First-principles data

spinel magnesium indium oxide (Fd-3m, cubic) by r2SCAN → energy of formation -2.13 eV/atom
Pb2SnS2Se (Imm2, orthorhombic) by LDA (remark: doubtful: it includes the strain energy of another functional's geometry) → energy of formation -0.54 eV/atom
ordered Si0.75Ge0.25O2 (Cm, monoclinic) by PBEsol → energy of formation -2.48 eV/atom
TaGeSi (Cm, monoclinic) by LDA → energy of formation -0.36 eV/atom